Simulation summary

When the (100) surface of Hf2Co2In [P4/mbm] (10.6 Å film) is calculated with MS-PBEl, the work function is 3.54 eV.

We ran r2SCAN+D3(BJ) on the (101) surface of Ti3IrRh2 [P4/mmm] (8.4 Å film) and found that its work function is 3.64 eV.

We ran DFT (r2SCAN) on the (100) TaIrNiZn surface [I-4m2] (film thickness 7.8 Å) and found that its work function is 4.76 eV.

When the (110) Sc2MoMn surface [P4mm] (film thickness 8.5 Å) is calculated with DFT (r2SCAN), the work function is 3.54 eV.